Computed values

formula  space group  case  theory  remark  result
spinel TiS2  -  Cu substituting for Ti (CuTi), dopant: Cu, 12.5%  HSE06  -  computed energy gap between occupied and unoccupied states 0.000 eV
M-type GdTaO4  C2/c  Ru substituting for Ta, 1 in 4  HSE06  -  computed energy gap between occupied and unoccupied states 2.377 eV; net spin magnetic moment per cell 31 Bohr magnetons; maximum local spin moment 6.951 Bohr magnetons
hexagonal WSi2  -  -  r²SCAN+SOC  -  computed energy gap between occupied and unoccupied states 0.105 eV
SC16 GaAs  -  Mo substituting for Ga (MoGa), sublattice concentration 1/16  AM05  doubtful: the moment doesn't fit the electron count, so bands are partly filled on this k-mesh  computed energy gap between occupied and unoccupied states 0.000 eV
In2TeSe  P3m1  -  rev-vdW-DF2  -  computed energy gap between occupied and unoccupied states 0.030 eV
NaAg2AlF6  R-3  neutral H interstitial, 30-atom cell  HSE06  -  computed energy gap between occupied and unoccupied states 1.598 eV; net spin magnetic moment per cell 1 Bohr magnetons; maximum local spin moment 0.221 Bohr magnetons
ZnAg2SiTe4  #121  neutral vacant Te site (VTe), 32-site supercell  PBEsol  -  computed energy gap between occupied and unoccupied states 0.067 eV
zircon-type VLuO4  #141  Ni substituting for vanadium (Ni_V), sublattice concentration 1/6  HSE06  -  computed energy gap between occupied and unoccupied states 0.000 eV; net spin magnetic moment per cell 3 Bohr magnetons; maximum local spin moment 1.700 Bohr magnetons
Bi2Ni2HfMg  #43  neutral vacant Hf site (VHf), 24-site supercell  PBEsol  -  computed energy gap between occupied and unoccupied states 0.000 eV
B20 CoSi  P213  Ag substituting for Si, 12.5% Ag  HSE06  -  computed energy gap between occupied and unoccupied states 0.000 eV
SrWO4  C2/c  Ag substituting for W, 1 in 4  SOGGA11  -  computed energy gap between occupied and unoccupied states 0.144 eV
VMoW2Te8  #156  -  r²SCAN+rVV10  -  computed energy gap between occupied and unoccupied states 0.078 eV
NiIn15Se16  #156  -  rVV10  doubtful: the moment doesn't fit the electron count, so bands are partly filled on this k-mesh  computed energy gap between occupied and unoccupied states 0.000 eV
Ga3In5P4As4  #8  Ru substituting for Ga (RuGa) (site 2 of 3), sublattice concentration 1/6  HSE06  -  computed energy gap between occupied and unoccupied states 0.000 eV
Sn2GeSi9  #1  -  PBEsol  -  computed energy gap between occupied and unoccupied states 0.126 eV; computed largest gap near E_F 0.210 eV
AgKCO3  #73  N substituting for O (NO) (4-fold site), sublattice concentration 1/12  PBEsol  -  computed energy gap between occupied and unoccupied states 0.397 eV
KAgF4  I4/mcm  O substituting for F, 12.5% O  CAM-B3LYP  -  computed energy gap between occupied and unoccupied states 6.339 eV; net spin magnetic moment per cell 1 Bohr magnetons; maximum local spin moment 0.833 Bohr magnetons
In2NP  P3m1  neutral H interstitial, 36-atom cell  PBEsol  -  computed energy gap between occupied and unoccupied states 0.000 eV
Ga4In3P3As4  #8  Si substituting for P (SiP) (site 2 of 3), sublattice concentration 1/9  HSE06  -  computed energy gap between occupied and unoccupied states 0.000 eV
FeTl3Cl5  #69  neutral vacant Tl site (VTl) (9-fold site), 36-site supercell  HSE06  -  computed energy gap between occupied and unoccupied states 0.000 eV; net spin magnetic moment per cell 17 Bohr magnetons
Hg2Cd4Se5Te  #156  -  optB88-vdW  -  computed energy gap between occupied and unoccupied states 0.000 eV
Sn3Ge9Si2  P1  -  r²SCAN  -  computed energy gap between occupied and unoccupied states 0.131 eV
Te2O3F2  P-1  P substituting for O (site 3 of 3), 1 in 12  r²SCAN+D3(BJ)  -  computed energy gap between occupied and unoccupied states 1.233 eV
Na2SVO4F3  #2  neutral vacant O site (Va_O) (site 4 of 4), 44-site supercell  HSE06  -  computed energy gap between occupied and unoccupied states 3.194 eV; net spin magnetic moment per cell 8 Bohr magnetons; maximum local spin moment 1.644 Bohr magnetons